Computed values

[DFT-PBEsol] Ga2AlPAs2 (Cm): atomic volume = 21.9 Å^3/atom
[DFT-PBE] Sn3C2Ge (I-4m2): atomic volume = 20.3 Å^3/atom
[DFT (r2SCAN)] VWMoSi6 (Fmm2), +4.5% shear strain between [100] and [010]: DOS near EF (about ±0.2 eV) = 0.321 states/eV per atom
[DFT (r2SCAN)] HfZrSe4 (P21/m) (remark: doubtful: it includes the strain energy of another functional's geometry): ΔHf = -1.46 eV atom⁻¹
[DFT-PBE] TlCu3O2 (R-3m): calculated electronic band gap = 0.00 eV
[PBE+D3(BJ)] W2TiReS8 (P3m1): ρ_calc = 6.796 g cm⁻³, avg. NN distance rNN = 2.403 angstrom, unit-cell edge length a = 3.197 angstrom, c-axis lattice parameter = 23.70 angstrom, average distance from the Ti site to its 6 nearest neighbors = 2.399 angstrom
[DFT-PBE] ZrLaNO₂ (Pmma): electron band mass = 0.55 m_e
[DFT (r2SCAN)] AgMo (Cmmm): atomic volume = 16.2 Å^3/atom
[DFT-PBEsol] TiGeO4 (Cmmm), -0.5% biaxial strain in the (010) plane (remark: doubtful): static dielectric constant = 51.3
[DFT-PBEsol] β-RuTa (remark: doubtful: the cell is unstable against strain in DFT): elastic stiffness coefficient c11 = 140.7 GPa, elastic stiffness coefficient c12 = 341.3 GPa, elastic stiffness coefficient c44 = 90.14 GPa
[PET-OMat-S (machine-learned potential)] Ga2Al2As3Bi (Pm), +1.5% biaxial strain in the (001) plane: atomic volume = 26.7 Å^3/atom
[PET-MAD-S 1.6+D3(BJ) (machine-learned potential)] CuAu-type InGaP₂, under an applied pressure of 1.5 GPa: atomic volume = 22.1 Å^3/atom
[PET-OMat-S (machine-learned potential)] AlCo₂IrTi₂ (Amm2), (100) biaxial strain, ε = -0.75%: strain energy per atom = 1.092 meV per atom, direction-averaged in-plane stress σip (positive for tension) = -1.739 GPa
[optB88-vdW] VMgAsO₆ (Cm), under an applied pressure of 1.5 GPa: atomic volume = 11.2 Å^3/atom
[PET-OMAD-S (machine-learned potential)] Au₃Pd₂Ir (C2/m): lowest Γ-point phonon frequency excluding acoustic modes (imaginary reported as negative) = 74.79 cm^-1
[rev-vdW-DF2] NbMoS4 (Cm): lowest Γ-point phonon frequency excluding acoustic modes (imaginary reported as negative) = 146.1 cm^-1